Crystal, Space group, Case, Theory, Result, experiment
tetragonal Sn₃Pb₂BaO₉, No. 123, (001) in-plane biaxial strain of +2%, GGA-PBE, unit-cell parameter a 4.231 Å; unit cell dimension c 12.28 Å; mass density 7.943 g/cm³; mean nearest-neighbour distance 2.250 Å; shortest Sn–neighbor distance in the first coordination shell 2.032 Å; longest center-to-vertex distance in the Sn coordination polyhedron 2.116 Å, -
K2NiF4-type barium orthoplumbate, -, at 20 GPa, GGA-PBE, unit-cell parameter a 4.134 Å; unit cell dimension c 12.91 Å; mass density 8.218 g/cm³; mean nearest-neighbour distance 2.192 Å; shortest O–neighbor distance in the first coordination shell 2.067 Å; longest center-to-vertex distance in the O coordination polyhedron 2.136 Å, "Ba2PbO4 (K2MgF4 type, I4/mmm) at ambient pressure: a = 4.305, c = 13.273 Å; Ba2PbO4 (tetragonal, I4/mmm) at ambient pressure: density = 7.34 g/cm³"